the (10-11)[1-210] symmetric tilt grain boundary in hcp Ru, pulled along its normal at 0 K with the lateral lattice held, 28-site bicrystal 2.7 Å across at its narrowest with boundaries 14 Å apart, 450 eV cutoff, strain counted from the clean bicrystal's length, tension positive by PBEsol → normal stress at 0% elongation 0.0 GPa, normal stress at 3% elongation 16.5 GPa, normal stress at 6% elongation 28.9 GPa, normal stress at 9% elongation 37.6 GPa, normal stress at 12% elongation 41.8 GPa, normal stress at 12.75% elongation 42.2 GPa